Simulation summary

Crystal & Symmetry & Case & Theory & Remark & Diffusion barrier along [001] without ZPE correction [eV] & Migration energy E_m along [001] including zero-point energy [eV] \\
\hline
Ta & #136 & helium hopping between interstitial positions & DFT (r2SCAN) & not checked against measurements & 0.50 & 0.47 \\